First-principles data

SiClN(CH₃)₂(ads) on CoSi₂(111) with Si termination | optB88-vdW//rev-vdW-DF2 (remark: the same calculation in rev-vdW-DF2 missed its lab check) | formation energy against CH₄(g), NH₃(g), SiH₄(g), HCl(g) and H₂(g): -0.60 eV
polar orthorhombic (Pca21) Hf₀.₅Zr₀.₅O₂ with In on 12.5% of the cation sites and Nb on 12.5% of the cation sites, stress-free, one quasi-random Hf12Zr12In4Nb4O64 cell | hybrid DFT (HSE06) | tr(ε^S)/3 (static, relative): 25.1 | static relative permittivity ε_r along the long axis a at constant strain: 20.7 | ε_b at fixed strain (static): 27.4 | static dielectric constant along the polar c axis at fixed strain: 27.1
5-coordinate surface site on α-AlF₃(011̄2), reaction Al* + 3 F* + 2 H2(g) → Al vacancy + AlH2F(g) + 2 HF(g) at a top Al atom (originally bonded to 5 F), 1.92 nm² cell | rev-vdW-DF2//r2SCAN+rVV10 (remark: r2SCAN+rVV10 missed its lab check on which materials etch) | net reaction energy per atom removed: 8.04 eV
beta-Si₃N₄ (P6₃/m), Re_Si, net spin 0 μB at charge -1 and 1 μB at charge -2, in a metastable form at charge -1 | DFT (r2SCAN) (remark: one charge is never the lowest (negative U); this method missed its lab check) | ε(-1/-2) − E_v: 2.10 eV | E_c − ε(-1/-2): 2.89 eV
otherwise H-saturated Si(001)(2×1) containing rebonded SB steps, reaction SiH3Cl(g) → SiH3* + Cl* (dissociative adsorption) at two neighbouring rebonded atoms at a step's foot (bare Si and bare Si), 4.73 nm² cell | r2SCAN+rVV10 (remark: this method missed its lab check on barriers) | activation energy from the adsorbed state: 0.21 eV | apparent activation energy (TS relative to the separated reactants): -0.10 eV | E_a,rev: 2.45 eV | overall activation energy, largest rise from any state to a later one: 0.21 eV
SiH3N(CH3)2 adsorbed on Co/Si-terminated CoSi(100) | r2SCAN+rVV10//rev-vdW-DF2 (remark: the same calculation in rev-vdW-DF2 missed its lab check on binding energies; some starts fell apart, so it may be short-lived; the slab's lower magnetic state isn't used) | harmonic-oscillator adsorption free energy at 10 Pa, 200 °C: -0.92 eV | harmonic-oscillator adsorption free energy at 10 Pa, 300 °C: -0.64 eV | harmonic-oscillator adsorption free energy at 10 Pa, 400 °C: -0.35 eV
one V atom on free-standing monolayer 1H-MoS2 with a 21.8° tilt boundary of pentagons and heptagons, with Mo-Mo bonds | RPBE on r2SCAN+rVV10 geometries (remark: the same calculation in r2SCAN+rVV10 missed its lab check) | −ΔE_ads at the most stable site, relative to the free atom: 4.41 eV | energy of the transition state for crossing the sheet, with the free atom as zero: -3.84 eV | energy of the most strongly bound site measured from the adatom state on the pristine sheet: -2.39 eV | energy relative to an adatom on the pristine sheet at the transition state for passing through: -1.82 eV
amorphous SiO2 with 4.1 OH per nm², H2 adsorbed on a full inhibitor layer of (diethylamino)trimethylsilane (bound by SiMe3(NEt2) + H* → SiC3H9* + C4H11N; 2.8 per nm²), 1.45 nm² cell | ωB97M-V//r2SCAN+rVV10 (remark: r2SCAN+rVV10 missed its lab check on layers' densities and losses; one patch of a glass that a learned potential made; the slab has a lower form) | adsorption energy for molecular (undissociated) adsorption, negative if favourable: -0.04 eV